{"compound": "B1 K1 N2 Na2", "space_group": "#139", "method": "r2SCAN", "enthalpy of formation [eV atom⁻¹]": -0.66}
{"compound": "Al1 B2", "space_group": "#141", "expt.": "Al1 B2 (P6/mmm): formation enthalpy -16 kcal/mol (298 K)", "method": "r2SCAN", "enthalpy of formation [eV atom⁻¹]": 0.10}
{"compound": "Ba1 K2 Mo2 O8", "space_group": "#166", "method": "r2SCAN", "density ρ [g/cm³]": 4.00, "decomposition energy ΔEd (compound minus competing phases) [meV per atom]": -5, "atomisation energy per atom [eV atom⁻¹]": 5.41}
{"compound": "B2 Mg1 Ni3", "space_group": "#180", "method": "r²SCAN, quasi-harmonic to first order", "direction-averaged linear expansion coefficient αL(300 K) computed with the r2SCAN functional [×10⁻⁶ K⁻¹]": 9.3, "mean linear CTE (300–1000 K, r2SCAN) [×10⁻⁶ K⁻¹]": 11.0, "thermodynamic Gruneisen parameter γth at T = 300 K from the r2SCAN meta-GGA": 1.66, "r2SCAN thermal pressure coefficient at 300 K [MPa/K]": 5.61}